First-principles data

1. YPt3P (space group #107), neutral Pt vacancy defect (Vac_Pt) (12-fold site), 25-atom cell, from the pure elements: DFT (r2SCAN) formation energy E_f 1.80 eV
2. MoPd5 (space group Cmmm): hybrid DFT (HSE06) calculated energy band gap 0.00 eV